Simulation summary

amorphous InGaZnO4, Ga atom (bonded to 5 O; 3.92 Å from the defect) at an O vacancy (charge 0; the missing O was bonded to 1 Ga and 2 Zn; nearest metals Ga at 1.5 Å, Zn at 1.5 Å, Zn at 2.2 Å, Ga at 3.2 Å and Ga at 3.6 Å) by r2SCAN (remark: such values missed their lab check; a learned potential made the glass) -> quadrupole coupling C_Q of ⁷¹Ga 21.0 MHz, field-gradient asymmetry η 0.62